fluorinated anatase TiO2(101), with 10.3 F per nm², reaction Ti(NH3)* + NH3(g) → Ti(NH3)2* at a top Ti atom (originally bonded to 4 O and 2 F), lateral cell area of 1.16 nm² by rev-vdW-DF2//r2SCAN+rVV10 (remark: not checked against measurements; a state may be metastable) => reaction energy of ligand uptake -0.69 eV
gaseous CoCp(NH3), name: ammine(cyclopentadienyl)cobalt by binary-encounter-Bethe (BEB) theory on G0W0 levels//ωB97X-D3(BJ) (remark: not checked against measurements) => ⟨σ_ion v⟩ for Maxwellian electrons at kT_e = 2 eV 2.2e-15 m³/s, ⟨σ_ion v⟩ for Maxwellian electrons at kT_e = 3 eV 1e-14 m³/s, ⟨σ_ion v⟩ for Maxwellian electrons at kT_e = 5 eV 4.3e-14 m³/s, ⟨σ_ion v⟩ for Maxwellian electrons at kT_e = 10 eV 1.7e-13 m³/s
aqueous conversion of [Hf(C6H4O2)2(OH)(H2O)2]⁻ (pentagonal bipyramidal, singlet, ligand bound by 4 phenolic O) to [Hf(C6H4O2)(C6H5O2)(OH)2(H2O)]⁻ (octahedral, singlet, ligand bound by 3 phenolic O, protonated at phenolic O), balanced by liquid water; ligand, in any protonation state: catecholate by ωB97M-V/SMD//B3LYP-D4 with no outer waters (remark: not checked against measurements) => standard Gibbs energy change at 25 °C 11.2 kJ mol⁻¹
interstitial H near the interface of monoclinic HfO2(001) on amorphous SiO2, 0.2 Å into the amorphous SiO2 from interface 2, bonded to 1 O at charge +2, bonded to 1 Hf + 1 Si at charge -1 by HSE06 (remark: one site in one model) => net spin moment, q = +1 0.00 μB, shortest bond distance from the H atom, to a neighbouring O, charge state +1 1.030 angstrom, atomic charge of H in the intrinsic atomic orbital basis, charge state +1 0.37 e